crystal & symmetry & functional & lattice thermal conductivity along a at 300 K by the Boltzmann equation in r2SCAN [W/(m K)] & lattice thermal conductivity along b at 300 K by the Boltzmann equation in r2SCAN [W/(m K)] & lattice thermal conductivity along c at 300 K by the Boltzmann equation in r2SCAN [W/(m K)] & free path beyond which half of the heat is carried at 300 K by the Boltzmann equation in r2SCAN [nm] & mean lattice thermal conductivity with one isotope of each element at 300 K by the Boltzmann equation in r2SCAN [W/(m K)] & share of the heat-carrying phonons' scattering that is by four-phonon collisions at 300 K by the Boltzmann equation in r2SCAN [%] \\
\hline
Ca3SnSe4 & P4/mmm & r2SCAN+rVV10 & 5.28 & 5.28 & 2.49 & 11.1 & 4.52 & 18.9 \\